First-principles data

According to r2SCAN, Ba3SrAg4Se6 (Cm) (-1% biaxial strain in the (100) plane) has a calculated smallest direct gap of 1.508 eV.
According to HSE06, Ruddlesden-Popper Ba<sub>2</sub>ZrO<sub>4</sub> (I4/mmm) (-1.5% biaxial strain parallel to (001)) has a calculated smallest direct gap of 4.949 eV, an energy relative to the unstrained cell of 5.846 meV/atom and a mean in-plane stress, positive in tension of -3.835 GPa.
According to HSE06, Cu<sub>3</sub>TaSe<sub>3</sub>Te (R3m) has a calculated smallest direct gap of 2.790 eV.
At the HSE06 level, CdN6 (C2) (at 5 GPa) shows a calculated smallest direct gap of 2.708 eV.
According to PBEsol, gallium antimonide (GaSb) (-1% biaxial strain parallel to (001)) (remark: doubtful: the gap is so narrow that the bands may be crossed or inverted) has a calculated smallest direct gap of 0.044 eV. In the lab, unstrained GaSb (F-43m) shows a band gap of 0.67 eV (298 K).
According to HSE06+D3(BJ), hafnium selenide (HfSe<sub>3</sub>) (P2<sub>1</sub>/m) has a calculated smallest direct gap of 1.023 eV.
According to SG4, Li<sub>2</sub>SiSe<sub>3</sub> (Imm2) has a calculated smallest direct gap of 0.889 eV.
At the HSE06 level, AlBN2 (Pm) shows a calculated smallest direct gap of 4.490 eV.